Computed values

| compound | space group | case | theory | result |
|---|---|---|---|---|
| Sc2MgSe4 | I-42m | - | PBEsol | bulk modulus B_0 23 GPa |
| ordered LiTa0.5Nb0.5O3 | Amm2 | +1% (001) biaxial strain | revPBE0+SOC | calculated bandgap 5.88 eV |